First-principles data

Compound; System; Theory; Remark; +1/0 CTL referenced to the VBM of amorphous InGa3Zn2O8 [eV]
an O vacancy with added 2 F near the interface of amorphous HfO2 on amorphous InGa3Zn2O8; 1.0 Å into the amorphous HfO2 from interface 1; HISS; "one site in one model; one charge is only metastable; the glass itself may hold the carrier; the same calculation in HSE06 missed its lab check"; 0.48